Simulation summary

1. tetragonal (P42/nmc) Hf0.5Zr0.5O2 with uncompensated O vacancies on 1.56% of the O sites, cell and ions relaxed to zero stress, single Hf16Zr16O63 SQS cell: r2SCAN+rVV10 volume per cation site 33.20 Å³
2. BN (boron nitride) in #216, P_N at the ISF on the (111) plane, in the q = 0 charge state: PBEsol on r2SCAN geometries (remark: not checked against measurements) segregation energy (on the site nearest the fault plane, negative if bound) -0.170 eV
3. Ni vacancy on Si-terminated fluorite NiSi2(311), most stable termination, unreconstructed: DFT (PBEsol) (remark: the same calculation in r2SCAN missed its lab check on pure metals' adatoms; its lowest form is Si vacancy plus Si on Ni's site; a lower path may exist; a lower form of the defect may exist; may depend on the cell's size; this ideal face wouldn't be stable in equilibrium) migration barrier (along [0-11]) 1.71 eV, saddle-point energy relative to the unreconstructed defect (along [0-11]) 1.26 eV
4. initially bare Si0.5Ge0.5(100), with buckled dimers (p(2×2)), after adsorbing 6.5 HCl per nm², surface area of 1.23 nm² per cell: r2SCAN+rVV10 (remark: a rebuilt layer, which a real surface needn't reach; from a provisional projection; one random arrangement of the alloy) mean Cl-Si ICOHP (added Cl bonded to 1 Si) -7.23 eV, mean Cl-Si bond order ICOBI (added Cl bonded to 1 Si) 0.89
5. Ru_W substitutional defect in amorphous W2C, sample mean, one value per site: DFT (r2SCAN) (remark: not checked against measurements; a learned potential made the glass; sites were chosen for an easy hop of the host's atom) binding energy to a neighbouring W vacancy (positive if they attract) -0.19 eV, barrier to hop into a neighbouring W vacancy 0.62 eV, activation energy of the vacancy hop relative to W's own (barrier difference less binding) -0.03 eV
6. reaction Al(CH3)2(Cp)* → Al(CH3)2* + (Cp)* on Al-terminated Al3Ta(110): RPBE//rev-vdW-DF2 (remark: this method puts whole depositions too far uphill) reaction energy (each species adsorbed separately) -0.20 eV
7. MoF6 adsorbed on amorphous Al2O3 with 7.2 F per nm², coverage 0.90 per nm², reacted: MoOF6 (with O from the surface, on Al): ωB97M-V//r2SCAN+rVV10 (remark: not checked against measurements; one small patch, and a learned potential made the glass; the surface is metastable, as it has a lower form; other products may be lower) reactive adsorption energy from the gas (negative if exothermic) -2.77 eV
8. adlayer of cod molecules on the (211) surface of rhodium, 1.78 nm² cell, cod: 1,5-cyclooctadiene: rev-vdW-DF2 (remark: not checked against measurements; a forced packing, past saturation) mean adsorption energy per adsorbate (negative if bound) (3.4 per nm²) -1.48 eV
9. Si(100)-(2×1) with two H atoms per dimer, one at each end, O atom (in C4H10AlO; bonded to C and Al) of the adsorbed product of the step Si-H* + AlMe2(OiPr) → Si-AlMe(OiPr)* + CH4, surface coverage 0.85 nm⁻²: HSE06 ΔSCF on r2SCAN+rVV10 geometries (remark: not checked against measurements; the product may have lower forms) core-level O 1s binding-energy shift (relative to O bonded to C and Al in gaseous AlMe2(OiPr)) -1.04 eV
10. fragmentation of gaseous Ru(OAc) into Ru⁻ and OAc upon electron attachment: PBE0-D3(BJ)//ωB97X-D3(BJ) (remark: not checked against measurements; an atom's spin-orbit lowering may be too small) thermochemical threshold energy at 0 K 2.64 eV
11. InGaZnO4 in the amorphous state, O atom (neighbours Ga at 1.85 Å (which has 4 O), Zn at 1.89 Å (3 O), Zn at 1.98 Å (4 O); 3.93 Å from the defect) at an O vacancy (charge +2; the missing O was bonded to 2 Ga and 1 Zn; nearest metals Zn at 1.8 Å, Ga at 2.2 Å, Ga at 2.3 Å, Zn at 2.9 Å and Zn at 3.4 Å): DFT (r2SCAN) (remark: not checked against measurements; a learned potential made the glass; without the cell's charged background, about 0.2 eV higher per unit of positive charge; with the core hole its sign may differ) initial-state O 1s binding-energy shift (relative to its element's mean in the defect-free film) 0.37 eV, initial-state O 1s binding-energy shift (relative to the same atom without the defect) 0.93 eV
12. clean Mo(110), Si(NCO)4 adsorbed, 1.12 nm² periodic slab, gas held at 10 Pa: transition-state theory on r2SCAN+rVV10 log10 of the equilibrium fractional coverage by the intact molecule, ignoring reactions (250 °C) 0.0
13. gaseous CH2SiH3, name: silylmethyl radical: binary-encounter-Bethe (BEB) theory on Hartree-Fock orbitals with an ωB97M-V threshold (remark: not checked against measurements) electron-impact ionization rate coefficient (Maxwellian electrons, kT = 2 eV) 1.6e-16 m³/s, electron-impact ionization rate coefficient (Maxwellian electrons, kT = 3 eV) 1.4e-15 m³/s, electron-impact ionization rate coefficient (Maxwellian electrons, kT = 5 eV) 9.4e-15 m³/s, electron-impact ionization rate coefficient (Maxwellian electrons, kT = 10 eV) 5e-14 m³/s
14. gas-phase dissociation GaMe(OEt)⁻ → GaMe + OEt⁻: ωB97M-V//ωB97X-D3(BJ) (remark: not checked against measurements) dissociation energy at 0 K 2.12 eV
15. bare Cu(111), reaction Ta(NMe2)5 → Ta(NMe2)4* + NMe2* (Ta(NMe2)5 = pentakis(dimethylamido)tantalum) at a full inhibitor layer of acetylacetone (enol) (bound by Hacac → C5H7O2* + ½ H2; 2.7 per nm²), 1.48 nm² cell: r2SCAN+rVV10 (remark: not checked against measurements; an unconfirmed saddle; the inhibitors move aside, over an unknown barrier) transition-state energy (relative to the separated reactants) 1.69 eV, activation barrier (from the adsorbed state) 2.37 eV, shift of the transition-state energy by the inhibitor (inhibited less uninhibited surface, each at its best site) 1.79 eV
16. fifth intermediate in the aqueous cleavage of the Si-N bond of Si(NH2)3-NHSiH3 (a cluster model of silicon nitride) by water (helped by NH4⁺), 3 further explicit waters, etchant at 1 mol/L, associative path; at this point: adduct: B3LYP-D4/C-PCM Si-N distance (bond to the leaving group) 2.030 Å, Si-O distance (new bond) 1.617 Å, angle between the new bond and the bond to the leaving group 90 degrees